Cu3Au-type PtCu3; r2SCAN meta-GGA; D(E) averaged from about 0.4 eV below to about 0.4 eV above EF: 0.457 states/eV per atom
tetragonal RuRhAl2 (P4/mmm, no. 123); SG4; D(E) averaged from about 0.4 eV below to about 0.4 eV above EF: 0.453 states/eV per atom; G_Hill: 122.5 GPa; E_Hill: 309.3 GPa; VRH Poisson's ratio: 0.263; vL (polycrystal): 6.832 km s⁻¹; transverse sound velocity vt of the polycrystalline aggregate: 3.875 km s⁻¹